polar orthorhombic (Pca21) ZrO$_{2}$ with Sn on 12.5% of the cation sites, zero external stress, random alloy modelled by one Zr$_{28}$Sn$_{4}$O$_{64}$ SQS by HSE06 hybrid DFT => average clamped static dielectric constant 24.9, long-axis (a) static dielectric constant, strain-clamped 19.2, strain-clamped static dielectric constant ε$_{bb}$ 26.2, ε$_{33}$^S (static, polar axis c) 29.2
gas-phase reaction Si(SiMe3)(NMe2)3 → Si(NMe2)3 + SiMe3 by a collision-limit estimate on ωB97M(2)//PBE0-D3(BJ) (remark: not checked against measurements) => upper bound on log10(k∞/s⁻¹) at 200 °C -16.3, upper bound on log10(k∞/s⁻¹) at 300 °C -9.9, upper bound on log10(k∞/s⁻¹) at 400 °C -5.5
amorphous indium-gallium oxide (2:1 In:Ga), O atom (bonded to 2 In and 1 Ga; 2.73 Å from the defect) at an O vacancy holding one H (charge +1; as H on metal; the missing O was bonded to 1 In and 2 Ga; nearest metals Ga at 2.1 Å, Ga at 2.5 Å, In at 3.1 Å, Ga at 3.2 Å and Ga at 3.6 Å) by r2SCAN meta-GGA (remark: not checked against measurements; a learned potential made the glass; without the cell's charged background, about 0.2 eV higher per unit of positive charge; with the core hole its sign may differ) => initial-state O 1s binding energy relative to the average for oxygen in the defect-free film 0.03 eV, defect-induced initial-state shift in the O 1s binding energy of the same atom 0.11 eV
Al$_{4}$Mo (space group #8) by r²SCAN+rVV10//rev-vdW-DF2 => formation energy from the elements -0.25 eV atom⁻¹
rutile TiO2 (space group P42/mnm), Ru on Ti's site by r²SCAN with HSE06 band edges (remark: such peaks were too low in GaN) => emission peak energy for radiative hole capture in charge state 0 0.93 eV
Q³ α-cristobalite SiO$_{2}$(101) surface (4.9 SiOH nm⁻²), band of the C-C stretch of CH3 bonded to C (mixed with the rock of CH3 bonded to C; 2 modes per cell) at the reacting site after the step O-H* + Mo(NtBu)2(NMe2)2 → O-Mo(NtBu)2(NMe2)* + HNMe2, cell covering 1.6 square nanometres by DFT (PBEsol) (remark: not checked against measurements; the product may have lower forms; rough, from few k-points) => I$_{IR}$ per cell (in-plane, x + y) 47 km/mol
Co(tmeda)Cl adsorbed on Al/Co-terminated CoAl(110), tmeda: tetramethylethylenediamine by optB88-vdW//rev-vdW-DF2 (remark: the same calculation in rev-vdW-DF2 missed its lab check; some starts fell apart, so it may be short-lived) => formation energy (reference states: Co(s), CH$_{4}$(g), NH$_{3}$(g), HCl(g), H$_{2}$(g)) 3.41 eV
isolated Mo adatom on Rh(111) under 1.5% biaxial tensile strain by RPBE (remark: not checked against measurements) => ΔE$_{hop}$, easy direction 0.433 eV
antipolar orthorhombic (Pbca) Hf0.5Zr0.5O2, clamped to the polar phase's (001) plane at -2% biaxial strain, in its own lowest orientation, one quasi-random Hf16Zr16O64 cell by DFT (PBEsol) (remark: not checked against measurements) => smallest pseudocubic lattice constant 4.934 angstrom, median of the three pseudocubic lattice parameters 5.137 angstrom, longest pseudocubic lattice parameter 5.238 angstrom
regular Si-O bond near the interface of nitrided SiO2 on 4H-SiC(11-20), 0.7 Å into the amorphous SiO2 from interface 1, total charge 0, reaction: Si-O + H2 → Si-H + H-O by r²SCAN+rVV10 (remark: one path at one site in one model; not checked against measurements) => forward barrier height 2.45 eV, activation energy for the reverse reaction, E$_{a}$,r 0.56 eV, reaction energy (negative = exothermic) 1.89 eV
cyclo[C(C(C)(CH))CCC(CH$_{3}$)(O)CHCH]_ad + O_ad → cyclo[C(C(C)$_{2}$)CCC(CH$_{3}$)(O)CHCH]_ad + OH_ad on the (10$\bar{1}$1) surface of Ru by harmonic transition-state theory on optB88-vdW//rev-vdW-DF2 (remark: the same calculation in rev-vdW-DF2 missed its lab check on barriers) => log10 k$_{fwd}$ (s⁻¹ per site, unit coverages) at 200 °C -5.7, log10 k$_{fwd}$ (s⁻¹ per site, unit coverages) at 300 °C -2.4, log10 k$_{fwd}$ (s⁻¹ per site, unit coverages) at 400 °C 0.0, log10 of the site-normalized backward rate constant in s⁻¹ at unit coverages, 300 °C 4.9
amorphous Al$_{2}$O$_{3}$ film surface with an areal OH density of 7.2/nm², MoF6 adsorbed on a full inhibitor layer of bis(dimethylamino)dimethylsilane (bound by SiMe2(NMe2)2 + H* → SiC4H12N* + C2H7N; 1.8 per nm²), less one molecule per cell,, cell footprint 1.11 nm² by r²SCAN+rVV10 (remark: one patch of a glass that a learned potential made; the slab has a lower form) => shortest distance from the molecule's F to the surface's H 2.00 angstrom, shortest distance from the molecule's Mo to the surface's O 2.11 angstrom, z(Mo, precursor) − z(top heavy atom, undisturbed layer) -1.6 angstrom, net molecular charge in the adsorbed state (Bader partitioning) -0.36 e
reaction TiCl* + H* → Ti* + HCl* on Al-terminated γ-TiAl(110) by rev-vdW-DF2 => breaking Ti-Cl bond distance at the TS 4.10 angstrom, transition-state Cl–H distance for the bond being formed 1.32 angstrom, TS imaginary mode frequency with a frozen slab (absolute value) 22 cm⁻¹, q$_{ads}$(TS), net Bader charge 0.43 e, ZPE correction to the forward barrier -0.02 eV
reaction Mo(O)HCl(g) + e⁻ → MoOCl⁺(g) + H⁻(g) + e⁻ by r²SCAN-D4//ωB97X-D3(BJ) (remark: not checked against measurements) => 0 K thermochemical limit for the reaction 10.57 eV
HCN on the Si-terminated (111) surface of NiSi$_{2}$ by r²SCAN+rVV10//rev-vdW-DF2 (remark: the same calculation in rev-vdW-DF2 missed its lab check on binding energies) => G$_{ads}$ (harmonic), 10 Pa, 200 °C 0.36 eV, G$_{ads}$ (harmonic), 10 Pa, 300 °C 0.61 eV, G$_{ads}$ (harmonic), 10 Pa, 400 °C 0.86 eV
Si(OEt)4 adsorbed on fluorinated monoclinic HfO2(001), with 7.6 bridging F per nm², intact molecule, surface coverage 0.95 nm^-2 by r²SCAN+rVV10 (remark: one of several forms of this termination; the surface is metastable, as it has a lower form; at best metastable, as a reacted form is lower in r2SCAN+rVV10) => adsorbate charge state from Bader charge analysis (net charge, electron gain negative) 0.20 e, shift in the local vacuum level above the surface upon adsorption -0.60 eV